First-principles data

Task: estimate the r2SCAN meta-GGA result for LaCa5 in P-6m2, no. 187.
Answer: largest atomic magnetic moment 0.32 μB, saturation magnetisation μ_0M_s 0.00 T, absolute DOS spin polarization at E_F 0.00 % and E(lowest non-FM order) − E(FM) -29 meV per magnetic atom

Task: estimate the r2SCAN meta-GGA result for Co4Fe5Ge in C2/m, no. 12.
Answer: largest atomic magnetic moment 3.04 μB, saturation magnetisation μ_0M_s 2.08 T, absolute DOS spin polarization at E_F 4 % and E(lowest non-FM order) − E(FM) 142 meV per magnetic atom

Task: estimate the r2SCAN meta-GGA result for Fe3SnGe2 in P6/mmm.
Answer: largest atomic magnetic moment 2.42 μB, saturation magnetisation μ_0M_s 0.00 T, absolute DOS spin polarization at E_F 0.00 % and E(lowest non-FM order) − E(FM) -14 meV per magnetic atom

Experiment gives CoFe3 (phase not stated) a saturation magnetisation of 2.504 T (298 K).
Task: estimate the r2SCAN meta-GGA result for CoFe3 in P4/mmm, no. 123.
Answer: largest atomic magnetic moment 2.90 μB, saturation magnetisation μ_0M_s 2.50 T and absolute DOS spin polarization at E_F 22 %

Q: What does r2SCAN meta-GGA give for Pt9Mn2Ta in P4/mmm, no. 123?
A: The largest atomic magnetic moment is 4.07 μB, the saturation magnetisation μ_0M_s is 0.59 T, the absolute DOS spin polarization at E_F is 0.00 % and the E(lowest non-FM order) − E(FM) is 8.8 meV per magnetic atom.

Task: estimate the r2SCAN meta-GGA result for AlCo6Mn5 in Cmmm, no. 65.
Answer: largest atomic magnetic moment 2.97 μB, saturation magnetisation μ_0M_s 1.70 T, absolute DOS spin polarization at E_F 94 % and E(lowest non-FM order) − E(FM) 34 meV per magnetic atom

Task: estimate the r2SCAN meta-GGA result for Mn3Sb in P63/mmc, no. 194.
Answer: largest atomic magnetic moment 3.79 μB, saturation magnetisation μ_0M_s 0.00 T, absolute DOS spin polarization at E_F 0.00 % and E(lowest non-FM order) − E(FM) -25 meV per magnetic atom

Q: What does r2SCAN+U give for double perovskite ReCoBa2O6?
A: The largest atomic magnetic moment is 2.60 μB, the saturation magnetisation μ_0M_s is 0.18 T and the E(lowest non-FM order) − E(FM) is 31 meV per magnetic atom.

Q: What does r2SCAN meta-GGA give for Ga3Co4Ge in R3, no. 146?
A: The largest atomic magnetic moment is 0.98 μB, the saturation magnetisation μ_0M_s is 0.38 T, the absolute DOS spin polarization at E_F is 72 % and the E(lowest non-FM order) − E(FM) is 21 meV per magnetic atom.

Q: What does r2SCAN+U give for CrKF6 in R-3, no. 148 (remark: the magnetic order is undecided)?
A: The largest atomic magnetic moment is 0.87 μB, the saturation magnetisation μ_0M_s is 0.11 T and the E(lowest non-FM order) − E(FM) is 0.0 meV per magnetic atom.

Task: estimate the r2SCAN+U result for pseudobrookite Ti2CoO5.
Answer: largest atomic magnetic moment 2.54 μB, saturation magnetisation μ_0M_s 0.00 T and E(lowest non-FM order) − E(FM) -12.1 meV per magnetic atom

Task: estimate the HSE06 hybrid DFT result for MnAg3Cl6 in P21/c, no. 14 (remark: the magnetic order is undecided).
Answer: largest atomic magnetic moment 3.75 μB, saturation magnetisation μ_0M_s 0.19 T and E(lowest non-FM order) − E(FM) 0.0 meV per magnetic atom

Task: estimate the r2SCAN meta-GGA result for MnFeGe in P-3m1.
Answer: largest atomic magnetic moment 3.74 μB, saturation magnetisation μ_0M_s 0.50 T, absolute DOS spin polarization at E_F 23 % and E(lowest non-FM order) − E(FM) -26 meV per magnetic atom

Q: What does r2SCAN meta-GGA give for NiMn3Zr2 in R-3m, no. 166?
A: The largest atomic magnetic moment is 3.23 μB, the saturation magnetisation μ_0M_s is 0.90 T, the absolute DOS spin polarization at E_F is 14 % and the E(lowest non-FM order) − E(FM) is 37 meV per magnetic atom.

Task: estimate the r2SCAN meta-GGA result for CaIrF6 in R-3 (remark: the magnetic order is undecided).
Answer: largest atomic magnetic moment 0.52 μB, saturation magnetisation μ_0M_s 0.10 T and E(lowest non-FM order) − E(FM) 0.0 meV per magnetic atom

Task: estimate the r2SCAN meta-GGA result for pyrochlore Ru2In2O7 (remark: the magnetic order is undecided).
Answer: largest atomic magnetic moment 1.17 μB and saturation magnetisation μ_0M_s 0.00 T

Q: What does r2SCAN meta-GGA give for Pd3Co2 in R-3m, no. 166?
A: The largest atomic magnetic moment is 2.11 μB, the saturation magnetisation μ_0M_s is 0.83 T, the absolute DOS spin polarization at E_F is 66 % and the E(lowest non-FM order) − E(FM) is 7 meV per magnetic atom.

Task: estimate the r2SCAN meta-GGA result for Y3Co3Ru in Cmcm.
Answer: largest atomic magnetic moment 1.61 μB, saturation magnetisation μ_0M_s 0.00 T, absolute DOS spin polarization at E_F 0.00 % and E(lowest non-FM order) − E(FM) -17 meV per magnetic atom

Q: What does r2SCAN meta-GGA give for Ga4Ti2Ho in I4/mmm, no. 139 (remark: 4f moments left out)?
A: The largest atomic magnetic moment is 0.75 μB, the saturation magnetisation μ_0M_s is 0.00 T, the absolute DOS spin polarization at E_F is 0.00 % and the E(lowest non-FM order) − E(FM) is -13 meV per magnetic atom.

Q: What does r2SCAN+rVV10 give for CrSe2 in P-3m1, no. 164?
A: The largest atomic magnetic moment is 2.65 μB, the saturation magnetisation μ_0M_s is 0.44 T, the absolute DOS spin polarization at E_F is 53 % and the E(lowest non-FM order) − E(FM) is 10 meV per magnetic atom.

Task: estimate the r2SCAN meta-GGA result for NiCoMg in Amm2, no. 38.
Answer: largest atomic magnetic moment 1.86 μB, saturation magnetisation μ_0M_s 0.59 T, absolute DOS spin polarization at E_F 42 % and E(lowest non-FM order) − E(FM) 20 meV per magnetic atom

Q: What does r2SCAN meta-GGA give for Ti4C3Bi in R-3m, no. 166 (remark: the magnetic order is undecided)?
A: The largest atomic magnetic moment is 0.26 μB, the saturation magnetisation μ_0M_s is 0.00 T, the absolute DOS spin polarization at E_F is 0.00 % and the E(lowest non-FM order) − E(FM) is -1 meV per magnetic atom.

Q: What does r2SCAN meta-GGA give for AlFe3Sc2 in P63/mmc, no. 194?
A: The largest atomic magnetic moment is 2.42 μB, the saturation magnetisation μ_0M_s is 0.00 T, the absolute DOS spin polarization at E_F is 0.00 % and the E(lowest non-FM order) − E(FM) is -22 meV per magnetic atom.

Q: What does r2SCAN meta-GGA give for Co2VSi in Fm-3m?
A: The largest atomic magnetic moment is 1.20 μB, the saturation magnetisation μ_0M_s is 0.78 T, the absolute DOS spin polarization at E_F is 100 % and the E(lowest non-FM order) − E(FM) is 99 meV per magnetic atom.